Simulation summary

At the PET-OMat-S (machine-learned potential) level, ErHfC₄ in Pmmm ((010) biaxial strain, ε = +1.5%) shows a total energy per atom referenced to zero strain of 6.399 meV/atom and an average in-plane normal stress (+ tensile, − compressive) of 6.508 GPa.
At the PET-OMAD-S (machine-learned potential) level, Ta3NbC4 in C2/m (remark: without LO-TO splitting) shows a highest phonon wavenumber at q = 0 (without LO–TO splitting) of 695 cm⁻¹.
According to PBE, PbSi2 in C2/m (+1.6% biaxial strain in the (001) plane, other dimensions held) has a DOS within ~0.2 eV of E_F of 0.095 states/eV per atom, a total energy per atom referenced to zero strain of 5.276 meV/atom and an average in-plane normal stress (+ tensile, − compressive) of 1.922 GPa.
At the MACE-MPA-0+D3(BJ) (machine-learned potential) level, yttrium orthoaluminate in C2/m shows a min. optical phonon freq. at Γ (imag. as negative) of -228.4 cm⁻¹.